Calculated properties

According to r2SCAN, YAuGa2 (Cmcm) has an absorptive part of the interband relative permittivity at 3 eV of 17 and an absorptive part of the interband relative permittivity at 5 eV of 7.8. According to r²SCAN+U+rVV10, Fr2CrBr4 (I4/mmm) has an absorptive part of the interband relative permittivity at 3 eV of 0.14 and an absorptive part of the interband relative permittivity at 5 eV of 0.87. According to r2SCAN, Zr2MoRu (P4/mmm) has an absorptive part of the interband relative permittivity at 0.5 eV of 82, an absorptive part of the interband relative permittivity at 0.75 eV of 32, an absorptive part of the interband relative permittivity at 1 eV of 21, an absorptive part of the interband relative permittivity at 1.25 eV of 18, an absorptive part of the interband relative permittivity at 1.5 eV of 22 and an absorptive part of the interband relative permittivity at 2 eV of 20. According to r2SCAN, La3Hf2N6 (I4/mmm) has an absorptive part of the interband relative permittivity at 0.5 eV of 3.6, an absorptive part of the interband relative permittivity at 0.75 eV of 0.88, an absorptive part of the interband relative permittivity at 1 eV of 1.7, an absorptive part of the interband relative permittivity at 1.25 eV of 2.7, an absorptive part of the interband relative permittivity at 1.5 eV of 1.5 and an absorptive part of the interband relative permittivity at 2 eV of 2.1. At the r2SCAN level, Pt8Al2Si (C2/m) shows an absorptive part of the interband relative permittivity at 0.5 eV of 84, an absorptive part of the interband relative permittivity at 0.75 eV of 55, an absorptive part of the interband relative permittivity at 1 eV of 45, an absorptive part of the interband relative permittivity at 1.25 eV of 36, an absorptive part of the interband relative permittivity at 1.5 eV of 30 and an absorptive part of the interband relative permittivity at 2 eV of 21. At the r2SCAN level, Ag3HfF8 (Pm-3m) shows an absorptive part of the interband relative permittivity at 3 eV of 1.2 and an absorptive part of the interband relative permittivity at 5 eV of 0.22. According to r2SCAN, ScMgCo4B4 (P4/mmm) has an absorptive part of the interband relative permittivity at 3 eV of 13 and an absorptive part of the interband relative permittivity at 5 eV of 10. According to r2SCAN, NbV4N2 (C2/m) has an absorptive part of the interband relative permittivity at 0.5 eV of 85, an absorptive part of the interband relative permittivity at 0.75 eV of 59, an absorptive part of the interband relative permittivity at 1 eV of 46, an absorptive part of the interband relative permittivity at 1.25 eV of 38, an absorptive part of the interband relative permittivity at 1.5 eV of 31 and an absorptive part of the interband relative permittivity at 2 eV of 28.